Computed values

Crystal  Symmetry  Theory  E_f [eV per atom]
Hf3WS6Se2  C2/m, No. 12  r²SCAN+rVV10  -1.4